First-principles data

TeSe3O in #1 was studied in r2SCAN+rVV10 and r2SCAN (remark: signs depend on the cell's orientation), where its piezoelectric strain coefficient d21 equals -36.2 pC/N, its piezoelectric strain coefficient d22 equals 31.7 pC/N, its piezoelectric strain coefficient d23 equals 30.1 pC/N, its piezoelectric strain coefficient d24 equals 42.1 pC/N, its piezoelectric strain coefficient d25 equals -13.7 pC/N and its piezoelectric strain coefficient d26 equals 40.5 pC/N.
ordered Mg0.25Hg0.5Cd0.25Te in #121 was studied in r2SCAN+rVV10 and r2SCAN (remark: signs depend on the cell's orientation), where its piezoelectric strain coefficient d14 equals 4.7 pC/N and its piezoelectric strain coefficient d36 equals 6.5 pC/N.
Within r2SCAN+rVV10 and r2SCAN, Ag2(NH3)4SO4 in #114 (remark: signs depend on the cell's orientation) is found to have a piezoelectric strain coefficient d14 of 3.3 pC/N and a piezoelectric strain coefficient d36 of 2.9 pC/N.
Within r2SCAN meta-GGA, LiNbO3-type ZnSnO3 in #161 (remark: signs depend on the cell's orientation) is found to have a piezoelectric strain coefficient d15 of -5.8 pC/N, a piezoelectric strain coefficient d22 of -0.4 pC/N, a piezoelectric strain coefficient d31 of -1.7 pC/N and a piezoelectric strain coefficient d33 of -0.4 pC/N.
chalcopyrite CuInS2 in #122 was studied in r2SCAN meta-GGA (remark: signs depend on the cell's orientation), where its piezoelectric strain coefficient d14 equals 5.4 pC/N and its piezoelectric strain coefficient d36 equals 8.4 pC/N.
MgAl2SnO6 in R3 was studied in r2SCAN meta-GGA (remark: signs depend on the cell's orientation), where its piezoelectric strain coefficient d11 equals -0.6 pC/N, its piezoelectric strain coefficient d14 equals 0.9 pC/N, its piezoelectric strain coefficient d15 equals 4.2 pC/N, its piezoelectric strain coefficient d22 equals 0.8 pC/N, its piezoelectric strain coefficient d31 equals -0.1 pC/N and its piezoelectric strain coefficient d33 equals 4.3 pC/N.
Within r2SCAN meta-GGA, CTGS (Ca3Ga3TaSi2O14) (remark: signs depend on the cell's orientation) is found to have a piezoelectric strain coefficient d11 of -2.7 pC/N and a piezoelectric strain coefficient d14 of -38.0 pC/N. When Ca3Ga3TaSi2O14 (P321) is measured, the piezoelectric coefficient d14 is 4.8 pC/N (langasite type, single crystal, 290 K).
Au3AsS3 in R3c was studied in r2SCAN meta-GGA (remark: signs depend on the cell's orientation), where its piezoelectric strain coefficient d15 equals -10.0 pC/N, its piezoelectric strain coefficient d22 equals -1.6 pC/N, its piezoelectric strain coefficient d31 equals 2.9 pC/N and its piezoelectric strain coefficient d33 equals -12.8 pC/N.
La2AgInS5 in Cmc21 was studied in r2SCAN meta-GGA (remark: signs depend on the cell's orientation), where its piezoelectric strain coefficient d15 equals 7.4 pC/N, its piezoelectric strain coefficient d24 equals -18.4 pC/N, its piezoelectric strain coefficient d31 equals 4.0 pC/N, its piezoelectric strain coefficient d32 equals 5.7 pC/N and its piezoelectric strain coefficient d33 equals -11.7 pC/N.
Zn2MnSe3 in #9 was studied in r2SCAN and PBEsol+U (remark: signs depend on the cell's orientation), where its piezoelectric strain coefficient d11 equals -0.6 pC/N, its piezoelectric strain coefficient d12 equals 0.6 pC/N, its piezoelectric strain coefficient d13 equals -0.1 pC/N, its piezoelectric strain coefficient d15 equals -0.2 pC/N, its piezoelectric strain coefficient d24 equals 0.2 pC/N and its piezoelectric strain coefficient d26 equals 1.1 pC/N.
Within r2SCAN+rVV10 and r2SCAN, CaMgP2Se6 in #146 (remark: signs depend on the cell's orientation) is found to have a piezoelectric strain coefficient d11 of -0.1 pC/N, a piezoelectric strain coefficient d14 of 0.9 pC/N, a piezoelectric strain coefficient d15 of 1.2 pC/N, a piezoelectric strain coefficient d22 of -1.5 pC/N, a piezoelectric strain coefficient d31 of -0.1 pC/N and a piezoelectric strain coefficient d33 of -0.4 pC/N.
Within r2SCAN meta-GGA, TiRhSn in #8 (remark: signs depend on the cell's orientation) is found to have a piezoelectric strain coefficient d11 of -6.6 pC/N, a piezoelectric strain coefficient d12 of 7.5 pC/N, a piezoelectric strain coefficient d13 of 1.9 pC/N, a piezoelectric strain coefficient d15 of 9.6 pC/N, a piezoelectric strain coefficient d24 of 9.8 pC/N and a piezoelectric strain coefficient d26 of 19.8 pC/N.
Sr3As4 in Fdd2 was studied in r2SCAN+rVV10 and r2SCAN (remark: signs depend on the cell's orientation), where its piezoelectric strain coefficient d15 equals -8.7 pC/N, its piezoelectric strain coefficient d24 equals 1.4 pC/N, its piezoelectric strain coefficient d31 equals -0.1 pC/N, its piezoelectric strain coefficient d32 equals 0.3 pC/N and its piezoelectric strain coefficient d33 equals -2.5 pC/N.
Sr6AlMo3O14 in #5 was studied in r2SCAN+U and HSE06 (remark: signs depend on the cell's orientation), where its piezoelectric strain coefficient d34 equals -0.1 pC/N and its piezoelectric strain coefficient d36 equals 2.4 pC/N.
Within r2SCAN+U and HSE06, V3Mo(PO4)6 in #1 (remark: signs depend on the cell's orientation) is found to have a piezoelectric strain coefficient d21 of 0.7 pC/N, a piezoelectric strain coefficient d22 of 0.1 pC/N, a piezoelectric strain coefficient d23 of -0.1 pC/N, a piezoelectric strain coefficient d24 of -1.1 pC/N, a piezoelectric strain coefficient d25 of -1.5 pC/N and a piezoelectric strain coefficient d26 of -0.8 pC/N.
VWSe2S2 in P-6m2 was studied in r2SCAN+U+rVV10 and HSE06 (remark: signs depend on the cell's orientation), where its piezoelectric strain coefficient d22 equals -1.2 pC/N.
La3AlTe6 in #36 was studied in r2SCAN+rVV10 and r2SCAN (remark: signs depend on the cell's orientation), where its piezoelectric strain coefficient d15 equals 1.4 pC/N, its piezoelectric strain coefficient d24 equals -2.5 pC/N, its piezoelectric strain coefficient d31 equals -0.4 pC/N, its piezoelectric strain coefficient d32 equals -1.4 pC/N and its piezoelectric strain coefficient d33 equals 0.5 pC/N.
Within r2SCAN+U and HSE06, AlVAsO6 in #102 (remark: signs depend on the cell's orientation) is found to have a piezoelectric strain coefficient d15 of -2.0 pC/N, a piezoelectric strain coefficient d31 of -0.4 pC/N and a piezoelectric strain coefficient d33 of 0.8 pC/N.
Within r2SCAN meta-GGA, Ca2CdP2 in #36 (remark: signs depend on the cell's orientation) is found to have a piezoelectric strain coefficient d15 of 1.6 pC/N, a piezoelectric strain coefficient d24 of -6.2 pC/N, a piezoelectric strain coefficient d31 of 0.2 pC/N, a piezoelectric strain coefficient d32 of -10.4 pC/N and a piezoelectric strain coefficient d33 of 15.6 pC/N.
K4CuV5O15Cl in #75 was studied in r2SCAN and HSE06 (remark: signs depend on the cell's orientation), where its piezoelectric strain coefficient d14 equals -0.8 pC/N, its piezoelectric strain coefficient d15 equals 9.2 pC/N, its piezoelectric strain coefficient d31 equals -1.2 pC/N and its piezoelectric strain coefficient d33 equals 12.8 pC/N.
Within r2SCAN meta-GGA, YSi3N5 in #19 (remark: signs depend on the cell's orientation) is found to have a piezoelectric strain coefficient d14 of 11.7 pC/N, a piezoelectric strain coefficient d25 of 6.7 pC/N and a piezoelectric strain coefficient d36 of 2.8 pC/N.
Within r2SCAN+rVV10 and r2SCAN, BaAg2GeSeS3 in #1 (remark: signs depend on the cell's orientation) is found to have a piezoelectric strain coefficient d21 of 2.5 pC/N, a piezoelectric strain coefficient d22 of -3.1 pC/N, a piezoelectric strain coefficient d23 of 0.1 pC/N, a piezoelectric strain coefficient d24 of 2.6 pC/N, a piezoelectric strain coefficient d25 of 1.7 pC/N and a piezoelectric strain coefficient d26 of 1.7 pC/N.
ordered Mg0.25Zn0.75S in #6 was studied in r2SCAN meta-GGA (remark: signs depend on the cell's orientation), where its piezoelectric strain coefficient d31 equals 0.1 pC/N, its piezoelectric strain coefficient d32 equals 1.1 pC/N, its piezoelectric strain coefficient d33 equals -1.2 pC/N and its piezoelectric strain coefficient d35 equals 5.7 pC/N.
CaLaMnCrO6 in Pc was studied in r2SCAN+U and HSE06 (remark: signs depend on the cell's orientation), where its piezoelectric strain coefficient d11 equals 1.6 pC/N, its piezoelectric strain coefficient d12 equals -0.7 pC/N, its piezoelectric strain coefficient d13 equals -1.1 pC/N, its piezoelectric strain coefficient d15 equals -0.5 pC/N, its piezoelectric strain coefficient d24 equals 0.4 pC/N and its piezoelectric strain coefficient d26 equals 0.0 pC/N.